Task: estimate the HSE06-D3//r2SCAN+rVV10 result for adsorbed AlCl₃ on the clean p(2×2)-reconstructed Si₀.₅Ge₀.₅(100) surface with buckled dimers (adsorbed as the whole molecule, 0.82 per square nanometre) (remark: the same calculation in r2SCAN+rVV10 missed its lab check; one random arrangement of the alloy).
Answer: binding energy relative to ½ Al$_2$Cl$_6$ (negative = more stable than ½ Al$_2$Cl$_6$) -1.51 eV

Q: What does r2SCAN+rVV10 give for H$_2$S on hydroxylated hexagonal La$_2$O$_3$(0001) at 10.0 OH nm⁻² (0.83 intact molecules per nm²) (remark: one of several forms of this termination; the surface is metastable, as it has a lower form; at best metastable, as a reacted form is lower in r2SCAN+rVV10)?
A: The slab deformation energy is 0.13 eV, the molecular deformation energy on adsorption is 0.02 eV, the interaction energy of the deformed adsorbate and surface is -0.69 eV, the non-local dispersion part of the adsorption energy is -0.19 eV, the ΔE$_{ZPE}$ on adsorption is 0.07 eV and the maximum harmonic frequency of the adsorbate is 2427 cm⁻¹.

Task: estimate the r2SCAN ΔSCF result for a random atom in In-Ga-Zn oxide (amorphous, 3:1:1 metal atomic ratio) (undefected) (remark: not checked against measurements; a learned potential made the glass).
Answer: mean In 3d core-level binding-energy shift over 8 sites (relative to the In mean in the defect-free film) 0.00 eV, In 3d core-level binding energy shift relative to the In average in the defect-free film (minimum over 8 sites) -0.37 eV, In 3d core-level binding energy shift relative to the In average in the defect-free film (maximum over 8 sites) 0.43 eV, In 3d ΔBE spread (1σ over 8 sites) 0.29 eV, average In 3d chemical shift for indium bonded to 5 O (4 sites, relative to the mean indium binding energy in the defect-free film) 0.15 eV and average In 3d chemical shift for indium bonded to 6 O (4 sites, relative to the mean indium binding energy in the defect-free film) -0.14 eV

Q: What does rev-vdW-DF2 give for the splitting of an adsorbed CHCCHC molecule into 2 CHC adspecies on Ru(0001)?
A: The TS bond distance of the cleaving C–C bond is 1.90 Å, the ν$_{imag}$ of the transition state (magnitude, slab frozen) is 360 cm⁻¹, the q$_{ads}$(TS), net Bader charge is -1.25 e and the E$_{ZPE}$(TS) − E$_{ZPE}$(IS) is -0.10 eV.

Task: estimate the RPBE//rev-vdW-DF2 result for the reaction AlH(CH3)I* → Al(CH3)I* + H* on Al-terminated θ-CuAl2(001).
Answer: activation energy from the adsorbed reactant 0.49 eV and transition-state energy relative to the gas-phase reactant -0.76 eV

Q: What does DD-PBE0 on HSE06 geometries give for the point defect C$_\text{Al}$ in α-Al$_2$O$_3$ (R-3c, rhombohedral) (charge +2, spin 1/2, about C1 symmetry, nucleus: Al with 5 O at 1.80 to 1.93 Å, 1.88 Å from the atom with the most spin) (remark: the isotropic part lacks core polarization)?
A: The isotropic hyperfine parameter a for ²⁷Al is -19.9 MHz and the axial part b of the aluminum-27 hyperfine interaction (A∥ = A$_{iso}$ + 2b) is 1.10 MHz.

Q: What does r2SCAN+rVV10 with HSE06 band edges + a hydrogenic model with r2SCAN's band mass give for the point defect P$_\text{O}$ in alpha-OSn (growth conditions chosen to minimise the dopant's formation energy, chemical potentials of -1.46 eV (P) and -2.93 eV (O) referenced to the elements) (remark: an unsure finite-size correction; not converged with the cell's size; not checked against measurements)?
A: The E$_{form}$ at the VBM (q = 0) is 3.58 eV.

Q: What does HISS give for near-interface H interstitial in HfO$_2$/Si(001) (7.9 Å into the Si from interface 2, the lower (001) face of Si against HfO2, bonded to 2 Si at charge +1, bonded to 1 Si at charge -1) (remark: one site in one model; a metastable level in HSE06; its depth differs with its charge; the same calculation in HSE06 missed its lab check)?
A: The thermodynamic transition level ε(+1/0) relative to the Si valence band maximum is 1.19 eV.

Q: What does binary-encounter-Bethe (BEB) theory on Hartree-Fock orbitals with an ωB97M-V threshold give for gaseous Sb(OEt)3 (name: triethoxoantimony) (remark: not checked against measurements)?
A: The total electron ionization (EI) cross-section maximum is 23.7 Å² and the electron energy E$_{max}$ at peak ionization cross section is 80 eV.

Q: What does detailed balance with unit sticking on optB88-vdW//rev-vdW-DF2 give for Co(acac)2 adsorbed on Co/Si-terminated CoSi(100) (acac: acetylacetonate) (remark: the same calculation in rev-vdW-DF2 missed its lab check on binding energies)?
A: The log10 of the desorption rate constant in s⁻¹ at 200 °C is -12.1, the log10 of the desorption rate constant in s⁻¹ at 300 °C is -6.6 and the log10 of the desorption rate constant in s⁻¹ at 400 °C is -2.8.

Task: estimate the r2SCAN on r2SCAN+rVV10 geometries result for intact adsorbed HNMe2 on amorphous HfO2 with 6.7 OH per nm² (coverage 0.84 per nm²) (remark: one small patch, and a learned potential made the glass).
Answer: vacuum-level shift upon adsorption (vs. the adsorbate-free surface) -0.40 eV

Task: estimate the optB86b-vdW result for an AlTe monolayer of the GaSe structure type on a polar single-layer α-In$_2$Se$_3$ substrate (1×1 on 1×1 cells, the polar layer strained to fit, the polar layer's dipole towards GaSe-type AlTe, which lies on its fourfold side) (remark: not checked against measurements).
Answer: VBM energy with the top-side vacuum level set to zero -5.175 eV and E$_C$ − E$_{vac}$,top -4.233 eV

Q: What does ωB97M-V/SMD//B3LYP-D4 with no outer waters give for aqueous-phase [ZrCl$_5$(H$_2$O)]− (octahedrally coordinated, singlet spin state)?
A: The partial charge on Zr from IAO population analysis is 1.20 e, the mean q$_{IAO}$ per Cl ligand is -0.48 e, the IAO charge on the water ligand is 0.20 e and the most positive H atomic charge (IAO) is 0.445 e.

Q: What does transition-state theory on optB88-vdW//r2SCAN+rVV10 give for the reaction O-H* + HfCl4 → O-HfCl3* + HCl at a full inhibitor layer of ethanol (bound by EtOH + OH* → C2H5O* + H2O; 4.1 per nm²), less one molecule per cell, on a-TiO$_2$ (4.1 OH/nm²) (1.46 nm² surface unit cell, gas-phase pressure of 10 Pa) (remark: not checked against measurements; from a constrained structure, not a true saddle; one patch of a glass that a learned potential made; the products lie above the transition state; with estimated vibrations)?
A: The log10 of the net rate per site in s⁻¹ at 150 °C, ignoring competing reactions is 0.3, the log10 of the net rate per site in s⁻¹ at 250 °C, ignoring competing reactions is 3.2 and the log10 of the net rate per site in s⁻¹ at 350 °C, ignoring competing reactions is 4.0.

Task: estimate the r2SCAN+rVV10 result for individual Pd atom on a free-standing 1H-WSe$_2$ membrane with a single-atom W vacancy (remark: this method missed its lab check).
Answer: E$_{bind}$ at the most favourable binding site, free-atom reference, positive when bound 6.35 eV, saddle-point energy for permeation relative to the free atom -6.31 eV, energy at the most stable site relative to bulk Pd -1.91 eV, energy change on moving one Pd atom from the bulk to the transition state for crossing the sheet -1.87 eV, energy change from an adatom on the pristine sheet to the most stable site -4.10 eV and ΔE$_{TS}$ for passing through the sheet (ref. adatom on pristine sheet) -4.05 eV

Task: estimate the rev-vdW-DF2 result for CH$_3$N/Cu(111).
Answer: adsorbate net charge from Bader charge analysis -0.66 e, work-function difference between the surface with and without the adsorbate, one adsorbate per 0.9 nm² -0.35 eV and maximum harmonic vibrational wavenumber of the adsorbate 2963 cm⁻¹